First-principles data

Q: What does r2SCAN on r2SCAN+rVV10 geometries give for a C atom (in C2H6Al; bonded to 3 H and Al; one of 2 alike) of the adsorbed product of the step O-H* + AlMe3 → O-AlMe2* + CH4 on α-quartz SiO₂(101̄0) with 7.6 vicinal ≡Si-OH per nm² (coverage = 0.76/nm2) (remark: the product may have lower forms)?
A: The Bader atomic charge q(C) in the electronic ground state is -0.76 e, the Bader charge of C with the core hole (hole charge included) is -1.36 e and the core-hole-induced increase in the adsorbate's Bader electron count (overestimates CT) is 0.08.

Task: estimate the r2SCAN on r2SCAN+rVV10 geometries result for a C atom (in a molecule with no bond to the surface; bonded to H and 2 C) of intact adsorbed 2,2,6,6-tetramethyl-3,5-heptanedione (enol) on (0001) face of beta-Si₃N₄ bearing 6.0 NH₂ and 6.0 NH species per square nanometre (coverage = 0.67/nm2).
Answer: Bader atomic charge q(C) in the electronic ground state 0.05 e, Bader charge of C with the core hole (hole charge included) -1.28 e and core-hole-induced increase in the adsorbate's Bader electron count (overestimates CT) 0.06

Task: estimate the r2SCAN on r2SCAN+rVV10 geometries result for a C atom (bonded to 3 H and N; C-N 1.45 Å; one of 9 alike) of intact adsorbed Ta(NMe2)5 on pristine monoclinic HfO₂(1̄11) (coverage = 0.76/nm2) (remark: partly dissociated, with a bond stretched by over 18%).
Answer: Bader atomic charge q(C) in the electronic ground state 0.40 e, Bader charge of C with the core hole (hole charge included) -0.76 e, core-hole-induced increase in the adsorbate's Bader electron count (overestimates CT) 0.19 and highest minus lowest initial-state C 1s core-level shift (CLS) among like atoms 0.64 eV

Task: estimate the r2SCAN on r2SCAN+rVV10 geometries result for a C atom (bonded to 2 H, C and Al; C-C 1.54 Å, C-Al 2.00 Å) of intact adsorbed AlEt3 on pristine monoclinic ZrO₂(1̄11) (coverage = 0.75/nm2).
Answer: Bader atomic charge q(C) in the electronic ground state -0.55 e, Bader charge of C with the core hole (hole charge included) -1.23 e and core-hole-induced increase in the adsorbate's Bader electron count (overestimates CT) 0.12

Task: estimate the r2SCAN on r2SCAN+rVV10 geometries result for a C atom (in C10H9Ru; bonded to H, 2 C and Ru; one of 9 alike) of the adsorbed product of the step RuCp2 → C10H9Ru* + H* (RuCp2 dissociates at a C-H bond of a ring) on (111) surface of platinum with 25% of its fcc hollows occupied by oxygen in a 2×2 superstructure (coverage = 0.94/nm2) (remark: the program warned about the relaxation's electronic state; the product may have lower forms).
Answer: Bader atomic charge q(C) in the electronic ground state -0.06 e, Bader charge of C with the core hole (hole charge included) -1.24 e, core-hole-induced increase in the adsorbate's Bader electron count (overestimates CT) 0.70 and highest minus lowest initial-state C 1s core-level shift (CLS) among like atoms 0.75 eV

Q: What does r2SCAN on r2SCAN+rVV10 geometries give for a C atom (in CHO2; bonded to H and 2 O) of the adsorbed product of the step OH* + HCOOH → O2CH* + H2O on OH-covered β-Ga₂O₃(010) (terminal hydroxyl density 5.8 nm⁻², bridging hydroxyl density 5.8 nm⁻²) (coverage = 0.73/nm2) (remark: the product may have lower forms; less sure, as electrons probably drifted into a level that the hole pulls down)?
A: The Bader charge of C with the core hole (hole charge included) is 0.46 e and the core-hole-induced increase in the adsorbate's Bader electron count (overestimates CT) is 0.25.

Task: estimate the r2SCAN on r2SCAN+rVV10 geometries result for a C atom (in C4H10Ga; bonded to 3 H and C; one of 2 alike) of the adsorbed product of the step O-H* + GaEt3 → O-GaEt2* + C2H6 on hydroxylated bixbyite In₂O₃(111) surface with 3.4 bridging OH groups per nm² (coverage = 0.56/nm2) (remark: the product may have lower forms).
Answer: Bader atomic charge q(C) in the electronic ground state 0.09 e, Bader charge of C with the core hole (hole charge included) -1.06 e, core-hole-induced increase in the adsorbate's Bader electron count (overestimates CT) 0.10 and highest minus lowest initial-state C 1s core-level shift (CLS) among like atoms 0.29 eV

Q: What does r2SCAN on r2SCAN+rVV10 geometries give for a C atom (in C8H24N4Ta; bonded to 3 H and N; one of 8 alike) of reacted Ta(NMe2)5 (split into C8H24N4Ta (on Ni and Si) and C2H6N (on Ni and Si)) on bare NiSi(010), in the setting Pnma, whose b is the shortest axis (coverage 0.44 per nm²) (remark: the thin slab distorts; the surface is metastable, as it has a lower form; other products may be lower)?
A: The Bader atomic charge q(C) in the electronic ground state is 0.32 e and the highest minus lowest initial-state C 1s core-level shift (CLS) among like atoms is 0.31 eV.

Q: What does r2SCAN on r2SCAN+rVV10 geometries give for a C atom (in C6H19N3OTa; bonded to 3 H and N; one of 6 alike) of the adsorbed product of the step O-Ta(NMe2)4* + H2O → O-Ta(NMe2)3(OH)* + HNMe2 (earlier: Ta(NMe2)5 binds at O-H and loses NMe2 as HNMe2) on amorphous Ta₂O₅ surface with OH at an areal density of 4.7 nm⁻² (coverage = 0.79/nm2) (remark: one small patch, and a learned potential made the glass; the surface is metastable, as it has a lower form; the product may have lower forms)?
A: The Bader atomic charge q(C) in the electronic ground state is 0.31 e, the Bader charge of C with the core hole (hole charge included) is -0.78 e, the core-hole-induced increase in the adsorbate's Bader electron count (overestimates CT) is 0.11 and the highest minus lowest initial-state C 1s core-level shift (CLS) among like atoms is 0.52 eV.

Task: estimate the r2SCAN on r2SCAN+rVV10 geometries result for a C atom (in C5H5Mg; bonded to H, 2 C and Mg; one of 5 alike) of reacted MgCp2 (split into C5H5Mg (on Ir) and C5H5 (on Ir)) on bare Ir(111) (coverage 0.98 per nm²) (remark: other products may be lower).
Answer: Bader atomic charge q(C) in the electronic ground state -0.23 e

Task: estimate the r2SCAN on r2SCAN+rVV10 geometries result for a C atom (in C9H21O3Ti; bonded to 3 H and C; one of 6 alike) of the adsorbed product of the step Ti(OiPr)4 → Ti(OiPr)3* + OiPr* on bare anatase TiO2(101) (coverage 0.86 per nm²) (remark: the product may have lower forms).
Answer: Bader atomic charge q(C) in the electronic ground state -0.02 e, Bader charge of C with the core hole (hole charge included) -1.13 e, core-hole-induced increase in the adsorbate's Bader electron count (overestimates CT) 0.18 and highest minus lowest initial-state C 1s core-level shift (CLS) among like atoms 0.60 eV

Task: estimate the r2SCAN result for a Ge–P defect pair (Ge_Si–P_Si) in 4H-silicon carbide (4H, +1 charge state, two Si sites coordinated by 4 C (1.89–1.90 Å) and by 4 C (1.88–1.89 Å) respectively).
Answer: C Bader charge (one atom, 1.1 Å from the defect center) -2.26 e, average Bader charge of 2 C atoms 2.4 Å from the defect center -2.50 e, average Bader charge of 2 C atoms 2.5 Å from the defect center -2.46 e, average Bader charge of 2 Si atoms 2.7 Å from the defect center 2.78 e, C Bader charge (one atom, 3.2 Å from the defect center) -2.52 e and C Bader charge (one atom, 3.3 Å from the defect center) -2.45 e

Task: estimate the r2SCAN on r2SCAN+rVV10 geometries result for a C atom (bonded to O and Mo; one of 5 alike) of intact adsorbed Mo(CO)6 on bare GaN(10-10) (coverage 1.01 per nm²) (remark: less sure, as electrons probably drifted into a level that the hole pulls down).
Answer: Bader charge of C with the core hole (hole charge included) 0.15 e and core-hole-induced increase in the adsorbate's Bader electron count (overestimates CT) 0.36

Q: What does r2SCAN on r2SCAN+rVV10 geometries give for a C atom (bonded to 3 C and Hf; one of 2 alike) of intact adsorbed Hf(MeCp)2Me(OMe) on amorphous Al2O3 with 7.2 OH per nm² (coverage 0.45 per nm²) (remark: one small patch, and a learned potential made the glass; the surface is metastable, as it has a lower form; a bond of the surface opens)?
A: The Bader atomic charge q(C) in the electronic ground state is -0.04 e, the Bader charge of C with the core hole (hole charge included) is -1.24 e and the core-hole-induced increase in the adsorbate's Bader electron count (overestimates CT) is 0.07.

Task: estimate the r2SCAN on r2SCAN+rVV10 geometries result for a C atom (in C2H6GaO; bonded to 3 H and C) of the adsorbed product of the step O-GaEt2* + H2O → O-GaEt(OH)* + C2H6 (earlier: GaEt3 binds at O-H and loses Et as C2H6) on hydroxylated rutile SnO₂(110), 4.7 OH_t and 4.7 OH_b per nm² (coverage = 0.78/nm2) (remark: the product may have lower forms).
Answer: Bader atomic charge q(C) in the electronic ground state 0.06 e, Bader charge of C with the core hole (hole charge included) -1.06 e and core-hole-induced increase in the adsorbate's Bader electron count (overestimates CT) 0.12

Q: What does r2SCAN on r2SCAN+rVV10 geometries give for a C atom (in CH3; bonded to 3 H, and to Si of the surface) of reacted AlMeCl2 (split into AlCl3 (with Cl from the slab, with no bond to the surface) and CH3 (on Si)) on Si(100)-(2×1), with one Cl on each dimer atom (coverage 0.85 per nm²) (remark: other products may be lower)?
A: The Bader atomic charge q(C) in the electronic ground state is -0.81 e, the Bader charge of C with the core hole (hole charge included) is -1.48 e and the core-hole-induced increase in the adsorbate's Bader electron count (overestimates CT) is 0.30.

Q: What does r2SCAN on r2SCAN+rVV10 geometries give for a C atom (in C2H3O2; bonded to 2 O and C) of the adsorbed product of the step OH* + AcOH → OAc* + H2O on hydroxyl-covered hexagonal La₂O₃(0001) bearing 10.0 OH groups per square nanometer (coverage = 0.83/nm2) (remark: one of several forms of this termination; the surface is metastable, as it has a lower form; the product may have lower forms; a little less sure, as it converged slowly)?
A: The Bader charge of C with the core hole (hole charge included) is 0.44 e and the core-hole-induced increase in the adsorbate's Bader electron count (overestimates CT) is 0.22.

Q: What does r2SCAN on r2SCAN+rVV10 geometries give for a C atom (bonded to H, 2 C and Pt) of intact adsorbed Pt(MeCp)Me3 on Co(0001) (clean surface) (coverage = 1.19/nm2) (remark: at best metastable, as a reacted form is lower)?
A: The Bader atomic charge q(C) in the electronic ground state is -0.10 e, the Bader charge of C with the core hole (hole charge included) is -1.24 e and the core-hole-induced increase in the adsorbate's Bader electron count (overestimates CT) is 0.63.

Q: What does r2SCAN on r2SCAN+rVV10 geometries give for a C atom (bonded to O and Co; one of 2 alike) of intact adsorbed CoCp(CO)2 on bare MgO (100) substrate (coverage = 0.71/nm2) (remark: less sure, as electrons probably drifted into a level that the hole pulls down)?
A: The Bader charge of C with the core hole (hole charge included) is 0.37 e and the core-hole-induced increase in the adsorbate's Bader electron count (overestimates CT) is 0.15.

Task: estimate the r2SCAN on r2SCAN+rVV10 geometries result for a C atom (bonded to 2 H, C and Si) of intact adsorbed (3-aminopropyl)triethoxysilane on Ru(0001) (clean surface) (coverage = 0.63/nm2).
Answer: Bader atomic charge q(C) in the electronic ground state -0.81 e, Bader charge of C with the core hole (hole charge included) -1.45 e and core-hole-induced increase in the adsorbate's Bader electron count (overestimates CT) 0.50

Task: estimate the r2SCAN on r2SCAN+rVV10 geometries result for a C atom (in C6H18N3Ti; bonded to 3 H and N; 5.1 Å above the adsorbate-free surface's top heavy atom; one of 5 alike) of reacted TiCp(NMe2)3 (split into C6H18N3Ti (on Si and Ti) and C5H5 (on Ti)) on bare (001) surface of C54-TiSi₂ (coverage = 0.64/nm2) (remark: the thin slab distorts; the surface is metastable, as it has a lower form; other products may be lower; the hole is probably overscreened in this small cell; a charge-transfer final state, so the main line may lie higher).
Answer: Bader charge of C with the core hole (hole charge included) -0.75 e and core-hole-induced increase in the adsorbate's Bader electron count (overestimates CT) 0.74

Q: What does r2SCAN on r2SCAN+rVV10 geometries give for a C atom (in C13H17HfO; bonded to 3 H and C; one of 2 alike) of reacted Hf(MeCp)2Me(OMe) (split into C13H17HfO (on O) and CH3 (on Cu)) on bare Cu₂O (111) substrate (coverage = 0.81/nm2) (remark: another termination may be more stable; the surface is metastable, as it has a lower form; includes a rearrangement of the slab; other products may be lower)?
A: The Bader atomic charge q(C) in the electronic ground state is 0.08 e, the Bader charge of C with the core hole (hole charge included) is -1.15 e, the core-hole-induced increase in the adsorbate's Bader electron count (overestimates CT) is 0.14 and the highest minus lowest initial-state C 1s core-level shift (CLS) among like atoms is 0.27 eV.

Q: What does r2SCAN on r2SCAN+rVV10 geometries give for a C atom (in C6H14NSi; bonded to H, N and 2 C; one of 2 alike) of reacted SiH3(NiPr2) (split into C6H14NSi (on Pd) and 3 × H (on Pd)) on Pd(111) (clean surface) (coverage = 0.95/nm2) (remark: other products may be lower; the hole is probably overscreened in this small cell; a charge-transfer final state, so the main line may lie higher)?
A: The Bader charge of C with the core hole (hole charge included) is -0.72 e and the core-hole-induced increase in the adsorbate's Bader electron count (overestimates CT) is 0.54.

Task: estimate the r2SCAN on r2SCAN+rVV10 geometries result for a C atom (in C4F3; bonded to F and C, and to N of the surface) of reacted hexafluorobutadiene (split into 3 × F (on Al) and C4F3 (on Al and N)) on bare AlN(10-10) (coverage 1.08 per nm²) (remark: other products may be lower; less sure, as electrons probably drifted into a level that the hole pulls down).
Answer: Bader charge of C with the core hole (hole charge included) 0.26 e and core-hole-induced increase in the adsorbate's Bader electron count (overestimates CT) 1.31